First-principles data

clean Ru(0001) surface, Si atom (bonded to 4 Br) of intact adsorbed SiBr4, θ = 0.99 nm⁻² / r²SCAN+rVV10 (remark: at best metastable, as a reacted form is lower) / minimum Si–Br bond length 2.21 Å / longest Si–Br bond 2.28 Å / height h above the top non-H atom of the adsorbate-free slab 3.5 Å